Computed values

Zr3Co3ZnHg2 [Amm2]
functional: DFT-LDA
DOS near E_F (about ±0.4 eV): 0.852 states/eV per atom
near-E_F spin polarization: -0.99 %
maximum local spin moment: 0.115 Bohr magnetons

CdZnO2 [Pna21], (100) surface, 8.8 Å film
functional: vdW-DF-cx
electron affinity (EA): 4.82 eV

Ag7Cu2 intermetallic [P-1], (100) face, 9.3 Å film
functional: r2SCAN+SOC
remark: doubtful: it includes the strain energy of another functional's geometry
surface formation energy: 1.14 J/m^2

Zr2AuAg intermetallic [P4mm], neutral Zr_Ag, 32-atom cell, from the pure elements
functional: r²SCAN
formation energy: 1.21 eV

strontium platinum silicide Sr2Pt4Si3 [I-4m2], (100) face, 6.2 Å film
functional: r2SCAN+D3(BJ)-ATM
DOS near E_F (about ±0.2 eV): 0.587 states/eV per atom

CoAgAl2 [Fm-3m], neutral Ag vacancy, 32-atom cell
functional: GGA-PBEsol
DOS near E_F (about ±0.4 eV): 0.570 states/eV per atom
near-E_F spin polarization: -0.97 %
maximum local spin moment: 0.057 Bohr magnetons

nickel gold antimonide Ni3AuSb8 [R-3]
functional: BEEF-vdW
DOS near E_F (about ±0.4 eV): 0.398 states/eV per atom

Mg7In4Sn intermetallic [P-3m1], neutral Mg_In (site 1 of 2), 48-atom cell, from the pure elements
functional: DFT-LDA
remark: doubtful: it includes the strain energy of another functional's geometry
formation energy: 0.27 eV

Sr2AsI, (11-20) film, about 9 Å thick (on the ordered crystal's own axes)
functional: HSEsol
theoretical band gap: 1.73 eV

monoclinic V6C5 [C2/m]
functional: PET-MAD-S 1.6 (machine-learned potential)
ΔE_f: -0.70 eV/atom

ordered PbS0.2Te0.8 [C2/m]
functional: rev-vdW-DF2
remark: doubtful: it includes the strain energy of another functional's geometry
ΔE_f: -0.46 eV/atom

Li9SbAs2 [Immm]
functional: GGA-PBEsol
ΔE_f: -0.68 eV/atom